DFT results

Al6 Co1 Cu3 Ni2 (Cmmm), Fe on the Ni site, site fraction 1/4
functional: HSE06
remark: doubtful
net μ_spin per cell: 4.268 Bohr magnetons
maximum site-projected spin moment: 1.965 Bohr magnetons

Mn1 Te2 (Cmcm), neutral Te vacancy, supercell size: 24 atoms
functional: HSE03
net μ_spin per cell: 0.018 Bohr magnetons
maximum site-projected spin moment: 4.149 Bohr magnetons

Cr2 O4 Ti1 (C2/c), Ga on the Ti site, site fraction 1/4
functional: HSE06
remark: doubtful
net μ_spin per cell: 0.000 Bohr magnetons
maximum site-projected spin moment: 3.603 Bohr magnetons

NbO (Pm-3m), Er substituting for Nb, 1 in 12
functional: HSE06
net μ_spin per cell: 2.765 Bohr magnetons
maximum site-projected spin moment: 2.707 Bohr magnetons

Al1 In5 Sb6 (P3m1), neutral Li interstitial defect, supercell size: 36 atoms
functional: r²SCAN+rVV10
remark: doubtful
net μ_spin per cell: 0.055 Bohr magnetons
maximum site-projected spin moment: 0.003 Bohr magnetons

Li6S2Se (C2/m), P substituting for S, 1 in 8
functional: r²SCAN
net μ_spin per cell: 0.998 Bohr magnetons
maximum site-projected spin moment: 0.321 Bohr magnetons

MnNi14As (P4/mmm), neutral Ni vacancy (site 1 of 5), 32-atom cell
functional: r²SCAN
remark: doubtful
net μ_spin per cell: 24.25 Bohr magnetons

HP-clinoenstatite MgSiO3, Sb on the Si site, site fraction 1/12
functional: LAK
net μ_spin per cell: 1 Bohr magnetons
maximum site-projected spin moment: 0.235 Bohr magnetons

scheelite-type SrMoO4, Gd on the Mo site, site fraction 1/4
functional: PBEsol+SOC
net μ_spin per cell: 3.957 Bohr magnetons
maximum site-projected spin moment: 6.637 Bohr magnetons
maximum absolute m_orb over all atomic sites: 0.044 Bohr magnetons

wolframite InTaO4 (P2/c), H on the O site (next to 1 In and 2 Ta), with 3.12% hydrogen
functional: PBEsol
net μ_spin per cell: 1 Bohr magnetons
maximum site-projected spin moment: 0.123 Bohr magnetons

Mg1 Mn5 O8 (I-4m2), Fe on the Mn site (site 1 of 2), site fraction 1/10
functional: r²SCAN
remark: not the ground state
net μ_spin per cell: 41.04 Bohr magnetons
maximum site-projected spin moment: 4.418 Bohr magnetons

Al6 As6 Ga1 Sb1 (R3m), neutral Ga antisite on the As site (site 6 of 6), supercell size: 42 atoms
functional: TASK
remark: doubtful: the moment doesn't fit the electron count, so bands are partly filled on this k-mesh
net μ_spin per cell: 1.119 Bohr magnetons
maximum site-projected spin moment: 0.167 Bohr magnetons

β-MgMoO4, Si on the O site (site 2 of 5), site fraction 1/32
functional: PBEsol
net μ_spin per cell: 2 Bohr magnetons

Co1 Mn1 Pt1 Zn1 (F-43m), Au on the Co site, site fraction 1/8
functional: PBEsol
remark: doubtful
net μ_spin per cell: 35.32 Bohr magnetons

GaAl4P4As (I-4), neutral Ga vacancy, 40-atom cell
functional: mBJ
net μ_spin per cell: 3 Bohr magnetons
maximum site-projected spin moment: 0.312 Bohr magnetons

As1 F1 Hf1 O4 (C2/m), neutral F vacancy, supercell size: 28 atoms
functional: r²SCAN+D3(BJ)
net μ_spin per cell: 1 Bohr magnetons
maximum site-projected spin moment: 0.174 Bohr magnetons